DFT results

Crystal; Space group; Functional; Remark; m_e* [mₑ]
Li2VNbO6; Fm-3m; LDA+U; doubtful; 0.40